DFT results

Cu2CdSnSe2S2 in C2, monoclinic by r²SCAN => mean atoms-in-molecules (AIM) charge on Cu 0.49 e, mean atoms-in-molecules (AIM) charge on Cd 0.86 e, mean atoms-in-molecules (AIM) charge on Sn 1.36 e, mean atoms-in-molecules (AIM) charge on Se -0.72 e, mean atoms-in-molecules (AIM) charge on S -0.87 e
Y3Ga2Sn3 in Cmcm by r²SCAN => interband ε_2 at 0.5 eV 42, interband ε_2 at 0.75 eV 34, interband ε_2 at 1 eV 34, interband ε_2 at 1.25 eV 33, interband ε_2 at 1.5 eV 32, interband ε_2 at 2 eV 25
PdCu2 in C2/m, monoclinic by r²SCAN => palladium 4d occupation number per atom 9.5, E_F-referenced center of mass of the occupied Pd 4d partial DOS -2.84 eV, copper 3d occupation number per atom 9.8, E_F-referenced center of mass of the occupied Cu 3d partial DOS -2.43 eV
FeAsO in P21/c by r²SCAN => bulk modulus K 100 GPa